Calculated properties

crystal & space group & system & theory & conduction-band effective mass [m₀] \\
\hline
Rb2CaH4 & I4/mmm & -3% biaxial strain in the (110) plane & WC & 0.71 \\
ordered ZnS₀.₅Te₀.₅ & P3m1 & - & DFT (PBE) & 0.11 \\
Cu2GaAlO4 & P-3m1 & - & optB86b-vdW & 0.55 \\
HfNiSi & F4̄3m & - & r2SCAN meta-GGA & 0.66 \\